Simulation summary

When ordered Sc₀.₅In₀.₅N (P4/nmm, no. 129) is calculated with r²SCAN, the directionally averaged hole effective mass (harmonic mean) is 0.512 m₀. We ran GGA-PBE on Ag₆GeCrS₈ (Pm, no. 6) (remark: doubtful: the gap is so narrow that the bands may be inverted) and found that its directionally averaged hole effective mass (harmonic mean) is 0.723 m₀. We ran rVV10 on ScBaPI2 (P-6m2) (at 6 GPa) and found that its directionally averaged hole effective mass (harmonic mean) is 0.141 m₀. We ran PBE+D3 on sinoite (Si₂N₂O) (+3% biaxial strain in the (100) plane, other dimensions held) and found that its directionally averaged hole effective mass (harmonic mean) is 2.211 m₀. When Pb₃SnTi₂O₉ (Cmmm, no. 65) (at 1.5 GPa) is calculated with GGA-PBEsol (remark: doubtful), the directionally averaged hole effective mass (harmonic mean) is 0.482 m₀. We ran GGA-PBE on a sheet of SnGeSe4 (+1.2% biaxial strain in its plane) and found that its directionally averaged hole effective mass (harmonic mean) is 0.392 m₀, its E_strain is 2.789 meV/atom and its average in-plane stress (tensile positive) is 0.921 N/m. We ran vdW-DF-cx on t-ZrO₂ (remark: doubtful) and found that its directionally averaged hole effective mass (harmonic mean) is 1.579 m₀. We ran PW91 on ordered AlP₀.₂₅As₀.₇₅ (Cm, no. 8) and found that its directionally averaged hole effective mass (harmonic mean) is 0.258 m₀, its arithmetic mean of the Voigt and Reuss shear moduli is 42.18 GPa, its modulus of elasticity (Hill average) is 105.8 GPa, its Poisson's ratio (Hill) is 0.254 and its estimated Vickers hardness (empirical correlation) is 6.370 GPa.